Calculated properties

Q: What does PET-OMAD-S (machine-learned potential) give for ordered InP0.2Sb0.8 [R3m, #160] ([0001] axis strained uniaxially by -2.25%)?
A: The atomic volume is 32.3 A^3/atom.

Q: What does GGA-PBEsol give for CoMnV2O7 [C2]?
A: The atomic volume is 11.7 A^3/atom.

Task: estimate the vdW-DF-cx result for ordered Hf0.5Ti0.5SiC2 [P3m1, #156] (+1.5% (0001) biaxial strain).
Answer: atomic volume 12.6 A^3/atom

Q: What does GGA-PBEsol give for the Ni-In compound NiIn2 [P-3m1, #164]?
A: The atomic volume is 18.7 A^3/atom.